According to r2SCAN+rVV10, dicarbonyl(cyclopentadienyl)(ethyl)ruthenium adsorbed on a full inhibitor layer of butanethiol (bound by BuSH → C4H9S* + ½ H2; 5.6 per nm²), less one molecule per cell, on clean TiN(100) surface (A = 1.78 nm² per cell) (remark: not checked against measurements; its electronic state is in doubt; the reference layer relaxed to a lower form) has a molecular adsorption energy, E(surface + molecule) − E(surface) − E(molecule) of -0.50 eV. At the HSE06-D3(BJ)//r2SCAN+rVV10 level, tricarbonyl(trimethylenemethane)ruthenium adsorbed on a full inhibitor layer of (3-aminopropyl)triethoxysilane (bound by APTES + H* → SiC7H18NO2* + C2H6O; 0.7 per nm²) on SiOCH, modeled as methylated amorphous SiO₂ with 2.8 Si-CH₃ and 1.4 OH per nm² (A = 1.45 nm² per cell) (remark: not checked against measurements; one patch of a glass that a learned potential made; the slab may have a lower form) shows a molecular adsorption energy, E(surface + molecule) − E(surface) − E(molecule) of -0.73 eV. At the ωB97M-V//r2SCAN+rVV10 level, HfCl4 adsorbed on a full inhibitor layer of butyltrihydroxysilane (bound by Si(nBu)(OH)3 + OH* → SiC4H11O3* + H2O; 4.2 per nm²), less one molecule per cell, on OH-terminated amorphous HfO₂ (6.7 OH nm⁻²) (A = 1.19 nm² per cell) (remark: not checked against measurements; one patch of a glass that a learned potential made; the reference layer relaxed to a lower form) shows a molecular adsorption energy, E(surface + molecule) − E(surface) − E(molecule) of -1.77 eV. At the r2SCAN+rVV10 level, SiH3(NSi2H6) adsorbed on a full inhibitor layer of aniline (bound by aniline → C6H6N* + ½ H2; 2.7 per nm²) on clean W(110) (A = 1.48 nm² per cell) (remark: not checked against measurements; it binds more strongly between the inhibitors) shows a molecular adsorption energy, E(surface + molecule) − E(surface) − E(molecule) of -0.65 eV. According to optB88-vdW//r2SCAN+rVV10, RuO4 adsorbed on a full inhibitor layer of butyl(dimethylamino)dimethylsilane (bound by SiMe2(nBu)(NMe2) → SiC8H20N* + ½ H2; 1.3 per nm²), less one molecule per cell, on bare Cu(111) (1.48 nm² cell) (remark: not checked against measurements; a better pose may have been missed) has a molecular adsorption energy, E(surface + molecule) − E(surface) − E(molecule) of -2.95 eV. At the r2SCAN+rVV10 level, tetrakis(dimethylamido)hafnium adsorbed on a full inhibitor layer of phenol (bound by phenol → C6H5O* + ½ H2; 2.5 per nm²), less one molecule per cell, on clean Ru(0001) (A = 1.57 nm² per cell) (remark: not checked against measurements) shows a molecular adsorption energy, E(surface + molecule) − E(surface) − E(molecule) of -1.14 eV. At the rev-vdW-DF2//r2SCAN+rVV10 level, tetrakis(tert-butoxo)hafnium adsorbed on amorphous Si₃N₄ functionalized with fluorine at 4.3 atoms/nm² and NH at 4.3 groups/nm² (A = 1.16 nm² per cell) (remark: not checked against measurements; crowded by its periodic images; one patch of a glass that a learned potential made; the slab has a lower form) shows a molecular adsorption energy, E(surface + molecule) − E(surface) − E(molecule) of -1.09 eV. At the ωB97M-V//r2SCAN+rVV10 level, bis(cyclopentadienyl)ruthenium adsorbed on bare noncrystalline Al₂O₃ (A = 1.11 nm² per cell) (remark: not checked against measurements; includes a rearrangement of the surface; one patch of a glass that a learned potential made) shows a molecular adsorption energy, E(surface + molecule) − E(surface) − E(molecule) of -1.30 eV.